Calculated properties

Calculations on TiSiO4 (Cc) with RPBE yield a computed band-gap energy of 3.90 eV.